[PBEsol] Ca2N2I [No. 15]: density of states within about 0.2 eV of the Fermi level = 0.400 states/eV per atom
[LDA] zirconium tungsten chromium carbide ZrWCrC [No. 187]: density of states within about 0.2 eV of the Fermi level = 1.016 states/eV per atom
[PBEsol] rutile-type iridium oxide, +1.12% [100]/[001] shear strain: density of states within about 0.2 eV of the Fermi level = 0.468 states/eV per atom, energy relative to the unstrained cell = 0.462 meV/atom, shear stress = 1.257 GPa
[PBEsol] Pd2Se [P63/mmc]: density of states within about 0.2 eV of the Fermi level = 0.573 states/eV per atom